Task: estimate the harmonic transition-state theory on optB88-vdW//rev-vdW-DF2 result for the elementary step TaBr5(ads) + H(ads) → TaBr4(ads) + HBr(ads) on Al-terminated Al3Ta(110) at a precoverage of 17.2 H nm⁻² (slab area 1.4 × 10⁻¹⁴ cm² per cell) (remark: the same calculation in rev-vdW-DF2 missed its lab check on clean surfaces' barriers; the surface itself rearranges; the layer rearranges into a higher form than its reference, and a lower one may exist; it may split as it lands; the barrier may be too high, as the path starts above the reactants' lowest state; close to its periodic image, so may depend on the cell's size; the search may have missed a lower arrangement of the layer; may include a further rebuilding of the surface; the path's real top is probably higher; only an estimate, as no saddle converged; may be too fast, as any rise to the separated fragments isn't counted).
Answer: log10(kf/s⁻¹) at 200 °C, per site at unit coverages -25.5, log10(kf/s⁻¹) at 300 °C, per site at unit coverages -18.7 and log10(kf/s⁻¹) at 400 °C, per site at unit coverages -13.9

Task: estimate the harmonic transition-state theory on optB88-vdW//rev-vdW-DF2 result for the Rh(acac)3* → Rh(acac)2* + acac* step on rhodium (211) bearing 1.1 adsorbed acetylacetonate per nm² (1.78 nm² cell, acac: acetylacetonate) (remark: the same calculation in rev-vdW-DF2 missed its lab check on clean surfaces' barriers; DFT didn't follow the whole path; may be too fast, as any rise to the separated fragments isn't counted).
Answer: log10 kf(200 °C) in s⁻¹ -0.6, log10 kf(300 °C) in s⁻¹ 1.9 and log10 kf(400 °C) in s⁻¹ 3.6

Task: estimate the harmonic transition-state theory on RPBE//rev-vdW-DF2 result for the reaction Hf(HCl)CpNCl2* → HfCpNCl2* + HCl* on Hf/N-terminated HfN(100) (remark: an adsorbate's ring lies on the surface, and has nearly left its metal; freeing the products takes more than this barrier; only an estimate, as no saddle converged; a reactant or product has no intact minimum).
Answer: log10 kf(200 °C) in s⁻¹ 12.5, log10 kf(300 °C) in s⁻¹ 12.4 and log10 kf(400 °C) in s⁻¹ 12.4

Task: estimate the harmonic transition-state theory on RPBE//rev-vdW-DF2 result for adsorbed SiH2I2 → adsorbed SiH2I + adsorbed I on Ni/Si-terminated NiSi(111) bearing 1.9 acac ligands per nm² (1.54 nm² cell, acac: acetylacetonate) (remark: no saddle was found on the path; the reactant is unbound in this method, so this means little).
Answer: log10 kf(200 °C) in s⁻¹ 10.2, log10 kf(300 °C) in s⁻¹ 10.8 and log10 kf(400 °C) in s⁻¹ 11.2

Q: What does harmonic transition-state theory on r2SCAN+rVV10//rev-vdW-DF2 give for SiCl2N(CH3)2(ads) → N(CH3)2(ads) + SiCl2(ads) on HfSi(210) (Si termination, cell axes b < c < a) (remark: the same calculation in rev-vdW-DF2 missed its lab check on barriers)?
A: The log10 kf(200 °C) in s⁻¹ is 4.8, the log10 kf(300 °C) in s⁻¹ is 6.3, the log10 kf(400 °C) in s⁻¹ is 7.4 and the log10(k_rev/s⁻¹) at 300 °C, per site at unit coverages is 8.9.

Task: estimate the harmonic transition-state theory on r2SCAN+rVV10//rev-vdW-DF2 result for the reaction Ti(N(CH3)2)3* → Ti(N(CH3)2)2* + N(CH3)2* on Si/Ti-terminated C54-TiSi2(131) (axes a < b < c) (remark: the same calculation in rev-vdW-DF2 missed its lab check on barriers).
Answer: log10 kf(200 °C) in s⁻¹ -0.2, log10 kf(300 °C) in s⁻¹ 2.0, log10 kf(400 °C) in s⁻¹ 3.6 and log10(k_rev/s⁻¹) at 300 °C, per site at unit coverages -0.9

Task: estimate the harmonic transition-state theory on r2SCAN+rVV10//rev-vdW-DF2 result for the reaction of adsorbed MoBr4 with adsorbed B to give adsorbed MoBr3 and adsorbed BBr on Mo(110) pre-covered with 23.2 B atoms per nm² (slab area 1.12 × 10⁻¹⁴ cm² per cell) (remark: the same calculation in rev-vdW-DF2 missed its lab check on clean surfaces' barriers; the path may rise further; only an estimate, as no saddle converged; may be too fast, as any rise to the separated fragments isn't counted).
Answer: log10(kf/s⁻¹) at 200 °C, per site at unit coverages 5.2, log10(kf/s⁻¹) at 300 °C, per site at unit coverages 6.4 and log10(kf/s⁻¹) at 400 °C, per site at unit coverages 7.3

Q: What does harmonic transition-state theory on optB88-vdW//rev-vdW-DF2 give for the reaction Co(CO)3(NO)* → Co(CO)3* + NO* on Si-terminated CoSi2(111) precovered with 5.4 Co per nm² (1.12 nm² cell) (remark: the same calculation in rev-vdW-DF2 missed its lab check on clean surfaces' barriers; an adsorbed state may be short-lived; it may split as it lands; may be too fast, as any rise to the separated fragments isn't counted)?
A: The log10 kf(200 °C) in s⁻¹ is 5.2, the log10 kf(300 °C) in s⁻¹ is 6.7 and the log10 kf(400 °C) in s⁻¹ is 7.7.

Task: estimate the harmonic transition-state theory on r2SCAN+rVV10//rev-vdW-DF2 result for BH2N(C(CH3)(NCH(CH3)2))(CH(CH3)2)* → iPr-amd* + BH2* on Co(0001) (iPr-amd: N,N'-diisopropylacetamidinate) (remark: the same calculation in rev-vdW-DF2 missed its lab check on barriers; a lower, chelated state may have been missed).
Answer: log10 kf(200 °C) in s⁻¹ 2.4, log10 kf(300 °C) in s⁻¹ 4.3 and log10 kf(400 °C) in s⁻¹ 5.7

Task: estimate the harmonic transition-state theory on optB88-vdW//rev-vdW-DF2 result for the elementary step Si3H8* ⟶ SiH3SiH2* + SiH3* on NiSi2(111) (Si termination) precovered with 5.2 CH2CHCH2/nm² (slab area 1.15 × 10⁻¹⁴ cm² per cell) (remark: the same calculation in rev-vdW-DF2 missed its lab check on clean surfaces' barriers; the surface itself rearranges; the layer has a lower arrangement that the search missed; the search may have missed a lower arrangement of the layer; no saddle, and the path may rise further).
Answer: log10 kf(200 °C) in s⁻¹ -16.6, log10 kf(300 °C) in s⁻¹ -11.1 and log10 kf(400 °C) in s⁻¹ -7.3

Q: What does harmonic transition-state theory on RPBE//rev-vdW-DF2 give for the reaction Si2Cl6* → 2 SiCl3* on Ni-terminated δ-Ni2Si(100) (axes b < a < c) precovered with 1.9 PF3 per nm² (slab area 1.05 × 10⁻¹⁴ cm² per cell) (remark: close to its periodic image, so may depend on the cell's size; only an estimate, as no saddle converged; the reactant is unbound in this method, so this means little)?
A: The log10 kf(200 °C) in s⁻¹ is -1.5, the log10 kf(300 °C) in s⁻¹ is 1.0 and the log10 kf(400 °C) in s⁻¹ is 2.7.

Task: estimate the harmonic transition-state theory on optB88-vdW//rev-vdW-DF2 result for cleavage of Si3H8* into SiH3SiH2SiH2* + H* on a tetragonal MoSi2(112) slab terminated by Si and pre-covered by 4.0 N(CH3)2 per nm² (slab area 1.24 × 10⁻¹⁴ cm² per cell) (remark: the same calculation in rev-vdW-DF2 missed its lab check on clean surfaces' barriers).
Answer: log10 kf(200 °C) in s⁻¹ 2.9, log10 kf(300 °C) in s⁻¹ 4.5, log10 kf(400 °C) in s⁻¹ 5.7, log10(k_rev/s⁻¹) at 300 °C, per site at unit coverages 1.8 and log10 of the probability of reaction per impinging gas molecule at 300 °C, provided the layer does not block it -7.3

Q: What does harmonic transition-state theory on optB88-vdW//rev-vdW-DF2 give for cleavage of WOF4* into WF4* + O* on a tetragonal WSi2(112) slab terminated by Si and pre-covered by 3.2 N(CH3)2 per nm² (slab area 1.24 × 10⁻¹⁴ cm² per cell) (remark: the same calculation in rev-vdW-DF2 missed its lab check on clean surfaces' barriers; the barrier may be too high, as the path starts above the reactants' lowest state; the surface itself rearranges; a lower path, on which other bonds change too, may exist; only an estimate, as no saddle converged; may be too fast, as any rise to the separated fragments isn't counted; further bonds break past the saddle)?
A: The log10 kf(200 °C) in s⁻¹ is 1.8, the log10 kf(300 °C) in s⁻¹ is 3.4 and the log10 kf(400 °C) in s⁻¹ is 4.5.

Task: estimate the harmonic transition-state theory on optB88-vdW//rev-vdW-DF2 result for the reaction Me-amd* → CH3NC(CH3)NCH2* + H* on Al-terminated Ni2Al3(10-11) (Me-amd: N,N'-dimethylacetamidinate) (remark: the same calculation in rev-vdW-DF2 missed its lab check on barriers).
Answer: log10 kf(200 °C) in s⁻¹ 0.9, log10 kf(300 °C) in s⁻¹ 2.7, log10 kf(400 °C) in s⁻¹ 4.0 and log10(k_rev/s⁻¹) at 300 °C, per site at unit coverages -0.4

Q: What does harmonic transition-state theory on RPBE//rev-vdW-DF2 give for the reaction Ir(C2H4)2(acac)* → Ir(C2H4)(acac)* + C2H4* on Ir(211) precovered with 7.7 NH per nm² (1.82 nm² cell, acac: acetylacetonate) (remark: the barrier may be far too high, as the path may not begin at the reactant's lowest pose; may be too fast, as any rise to the separated fragments isn't counted; the reactant is unbound in this method, so this means little)?
A: The log10 kf(200 °C) in s⁻¹ is 6.8, the log10 kf(300 °C) in s⁻¹ is 8.1 and the log10 kf(400 °C) in s⁻¹ is 9.0.

Q: What does harmonic transition-state theory on r2SCAN+rVV10//rev-vdW-DF2 give for the reaction Ni(EtCp)* → Ni(cyclo[C(CHCH3)CHCHCHCH])* + H* on Al-terminated NiAl(100) (remark: the same calculation in rev-vdW-DF2 missed its lab check on barriers)?
A: The log10 kf(200 °C) in s⁻¹ is 4.5, the log10 kf(300 °C) in s⁻¹ is 5.8, the log10 kf(400 °C) in s⁻¹ is 6.7 and the log10(k_rev/s⁻¹) at 300 °C, per site at unit coverages is 3.0.